First-principles data

cubic Ta3Zn2N in #213, Nb_Ta center, 1 in 12 by HSE → calculated HOMO-LUMO gap 0.000 eV
cubic Mn2CoAl in #216, Cu_Co center, 12.5% Cu by HSE → calculated HOMO-LUMO gap 0.000 eV, total spin moment per cell 66 μ_B, highest spin moment of any atom 3.832 μ_B
monoclinic Hg7SeTe6 in #8 by GGA-PBEsol → calculated HOMO-LUMO gap 0.000 eV
triclinic Ta3S5 in #1 by HSE → calculated HOMO-LUMO gap 0.102 eV
orthorhombic lanthanum gallium oxide in #62, Ti_La center, 1 in 8 by HSE → calculated HOMO-LUMO gap 3.089 eV, total spin moment per cell 1 μ_B, highest spin moment of any atom 0.833 μ_B
trigonal InGaAsSb in #156 by r²SCAN → calculated HOMO-LUMO gap 0.112 eV
Rb2AgCoCl6 in Fm-3m, O substituting for Cl, 1 in 24 by r2SCAN+rVV10 (remark: doubtful: the run may have ended in a false, metastable or unconverged electronic or spin state) → calculated HOMO-LUMO gap 0.000 eV
cubic BaSrPt in #216 by r2SCANh (remark: doubtful) → calculated HOMO-LUMO gap 0.139 eV